| Crystal | Space group | Functional | Remark | Enthalpy of mixing ΔH_mix from the P4/mmm end members PtAu₃ and PtZn₃ [meV per atom] |
|---|---|---|---|---|
| PtZn₂Au | P4/mmm | optB86b-vdW | doubtful: it includes the strain energy of another functional's geometry | -218.9 |
| PtZnAu₂ | I4/mmm | GGA-PBEsol | doubtful: the cell and its end members may not have kept one structure | -150.0 |